DFT results

| Compound | Symmetry | Case | Theory | Remark | Result |
|---|---|---|---|---|---|
| Sc2HfGe2 | P4/mbm | (100) surface, 10.7 Å film | PBEsol | - | work function 3.62 eV |
| CaRhSb2 | R3m | Bi substituting for Sb (site 2 of 2), 1 in 16 | r2SCAN | doubtful: it includes the strain energy of another functional's geometry | substitution energy 0.43 eV |
| SrCa₂Cu₉ | C2/m | Fe-on-Cu substitution (FeCu) (site 2 of 3), site fraction 1/27 | r2SCAN | - | density of states within about 0.4 eV of the Fermi level 0.443 states/eV per atom; spin polarisation near the Fermi level -6.89 %; net spin moment of the cell 2.8 μB; largest spin moment on one atom 3.010 μB |
| Sr₂SI₂ | C2/m | - | r²SCAN+D3(BJ) | - | volume 37.1 Å³/atom |
| CaBiO₂I | Cmcm | - | PBEsol | - | mean electron effective mass 0.60 m_e |
| AuBO₂ | C2/c | - | N12 | doubtful: it includes the strain energy of another functional's geometry | formation energy -1.36 eV/atom |
| Cs₂SrSn₂S₄ | C2/m | Tl-on-Sn substitution (TlSn), site fraction 1/6 | r2SCAN | - | lattice constant a 17.97 Å; lattice constant b 4.157 Å; lattice constant c 8.817 Å; mean distance from the doped site to its 3 nearest neighbours 2.963 Å; change in volume per atom 0.094 % |
| BaRhAl6 | P4/mmm | Ga substituting for Al (next to 5 Al), 1 in 24 | r2SCAN | - | lattice constant a 4.361 Å; lattice constant c 8.575 Å; mean distance from the doped site to its 5 nearest neighbours 2.680 Å; change in volume per atom -0.425 % |